Computed values

| Formula | Symmetry | Theory | Lattice constant a [Å] | experiment |
|---|---|---|---|---|
| S4Tl3V | I-43m, #217 | HSEsol | 7.470 | a = 7.51 Å |